Calculated properties

Formula & Space group & Theory & DOS within ~0.4 eV of E$_F$ [states/eV per atom] \\
\hline
BaAuIn$_2$Ge & Fmm2 & SOGGA & 0.362 \\